r²SCAN gives tetragonal Pd₂Au in I4/mmm a density of states within about 0.4 eV of the Fermi energy of 1.171 states/eV per atom.

r²SCAN predicts that cubic Ca₂AuAg in Fm3̄m has a density of states within about 0.4 eV of the Fermi energy of 0.601 states/eV per atom.

rVV10 predicts that the neutral Li interstitial in orthorhombic ordered TiW₀.₅Mo₀.₅Te₄ in Pmm2 (supercell size: 24 atoms) has a density of states within about 0.4 eV of the Fermi energy of 0.662 states/eV per atom.

r2SCAN+SOC gives substitutional Lu on the Mo site in orthorhombic molybdenum diphosphide (MoP₂) in Cmc2₁ (sublattice concentration 1/12) a density of states within about 0.4 eV of the Fermi energy of 0.230 states/eV per atom.

r²SCAN predicts that Cu substituting for Ti (12-fold site) in Ti5Te4 in I4/m (1 in 15) has a density of states within about 0.4 eV of the Fermi energy of 0.788 states/eV per atom.

HSE12s predicts that a neutral Zn antisite on the Ti site (site 2 of 5) in tetragonal Ti₁₂ZnGa₃ in P4/mmm (supercell size: 32 atoms) has a density of states within about 0.4 eV of the Fermi energy of 0.752 states/eV per atom.

rVV10 predicts that substitutional N on the S site (next to 1 Mo and 2 Nb) in orthorhombic NbMo₂ReS₈ in Pmm2 (sublattice concentration 1/16) has a density of states within about 0.4 eV of the Fermi energy of 0.444 states/eV per atom.

GGA-PBEsol predicts that a neutral missing La atom (site 2 of 2) in hexagonal LaZnSi in P6₃/mmc (supercell size: 36 atoms) has a density of states within about 0.4 eV of the Fermi energy of 0.584 states/eV per atom.

GGA-PBEsol gives orthorhombic Zr₃NbN₃ in Cmcm a density of states within about 0.4 eV of the Fermi energy of 0.458 states/eV per atom.

GGA-PBEsol predicts that a neutral Ga vacancy (next to 6 Ga and 6 Mo) in TiMo3Ga2C2 in P3m1 (32-atom cell) has a density of states within about 0.4 eV of the Fermi energy of 0.481 states/eV per atom.

HSEsol+SOC predicts that substitutional Zr on the Y site in rhombohedral Y₂Co₃Ge in R3̄m (sublattice concentration 1/8) has a density of states within about 0.4 eV of the Fermi energy of 0.468 states/eV per atom.

r²SCAN gives substitutional Sr on the La site in tetragonal CaLa₂Cu₃ in P4/mmm (sublattice concentration 1/8) a density of states within about 0.4 eV of the Fermi energy of 0.745 states/eV per atom.

GGA-PBEsol predicts that a neutral missing In atom (site 3 of 4) in monoclinic EuAg₄In₈ in C2/m (supercell size: 26 atoms) has a density of states within about 0.4 eV of the Fermi energy of 0.669 states/eV per atom, a spin polarisation in the vicinity of the Fermi level of 47.12 %, a net spin magnetization integrated over the cell of 13.92 μB and a maximum atom-resolved spin moment of 6.872 μB.

rMS-RPBEl gives monoclinic YPd₃Au₄ in C2/m a density of states within about 0.4 eV of the Fermi energy of 0.497 states/eV per atom.

r²SCAN predicts that a neutral missing C atom in monoclinic Hf₂Nb₂CN₃ in P2/m (supercell size: 32 atoms) has a density of states within about 0.4 eV of the Fermi energy of 0.371 states/eV per atom.

MS0 predicts that substitutional Cl on the C site (site 4 of 7) in triclinic Hf₃Ta₃NbC₇ in P1 (sublattice concentration 1/14) has a density of states within about 0.4 eV of the Fermi energy of 0.283 states/eV per atom.

WC predicts that a neutral missing Ta atom (15-fold site) in hexagonal Ta₄Cr₃ in P6/mmm (supercell size: 28 atoms) has a density of states within about 0.4 eV of the Fermi energy of 0.994 states/eV per atom.

r2SCAN+SOC gives substitutional Ga on the Al site in hexagonal Ti₃Ir₂NiAl₃ in P6̄2m (sublattice concentration 1/9) a density of states within about 0.4 eV of the Fermi energy of 0.374 states/eV per atom.

GGA-PBEsol gives Br substituting for B (next to 2 C) in B13C2 in R-3m (1 in 26) a density of states within about 0.4 eV of the Fermi energy of 0.178 states/eV per atom.

r²SCAN gives substitutional Cr on the Co site in cubic TaCo₂ in Fd3̄m (sublattice concentration 1/16) a density of states within about 0.4 eV of the Fermi energy of 1.060 states/eV per atom and a spin polarisation in the vicinity of the Fermi level of 3.33 %.

r²SCAN gives Ge substituting for Al (site 2 of 3) in Ru7CuAl6 in P4/mmm (16.7% Ge) a density of states within about 0.4 eV of the Fermi energy of 0.788 states/eV per atom.

r²SCAN predicts that tetragonal ScNi₄As₂ in P4₂/mnm has a density of states within about 0.4 eV of the Fermi energy of 0.707 states/eV per atom.

DFT-LDA predicts that trigonal Pt₂Al₃ in P3̄m1 has a density of states within about 0.4 eV of the Fermi energy of 0.182 states/eV per atom.

r²SCAN gives a neutral N vacancy (next to 6 In) in YIn3N4 in Pm-3m (32-atom cell) a density of states within about 0.4 eV of the Fermi energy of 0.162 states/eV per atom.

WC predicts that hexagonal titanium diboride has a density of states within about 0.4 eV of the Fermi energy of 0.142 states/eV per atom.

GGA-PBEsol gives substitutional Pb on the Al site (next to 1 Au and 3 Ge) in rhombohedral CaAuAl₄Ge₂ in R3̄m (sublattice concentration 1/16) a density of states within about 0.4 eV of the Fermi energy of 0.200 states/eV per atom.

r2SCAN+D3(BJ)-ATM gives substitutional Y on the Zr site in tetragonal Zr₂Pd₉Cu in P4/mmm (sublattice concentration 1/4) a density of states within about 0.4 eV of the Fermi energy of 0.647 states/eV per atom.

r2SCAN+SOC predicts that a neutral missing C atom in hexagonal V₄AuAlC₂ in P6̄m2 (supercell size: 32 atoms) has a density of states within about 0.4 eV of the Fermi energy of 0.644 states/eV per atom.

GGA-PBEsol predicts that a neutral missing Sc atom in tetragonal ScTiCu₄Al₂ in P4/mmm (supercell size: 32 atoms) has a density of states within about 0.4 eV of the Fermi energy of 0.425 states/eV per atom.

r2SCAN+rVV10 predicts that substitutional Pt on the Ni site in tetragonal Hf₄NiSi in I422 (sublattice concentration 1/4) (remark: doubtful: the average over energy may be far from the value at the Fermi level itself, and can even change the other way) has a density of states within about 0.4 eV of the Fermi energy of 0.967 states/eV per atom.

GGA-PBEsol gives a neutral Ca antisite on the Sr site (site 1 of 2) in tetragonal Sr₃Ca₄Zn in P4/mmm (supercell size: 32 atoms) a density of states within about 0.4 eV of the Fermi energy of 1.181 states/eV per atom.

OFR2 gives a neutral missing Se atom (site 1 of 3) in trigonal ordered Hf₀.₅Zr₀.₅Se₁.₅Te₀.₅ in P3̄m1 (supercell size: 36 atoms) a density of states within about 0.4 eV of the Fermi energy of 0.362 states/eV per atom.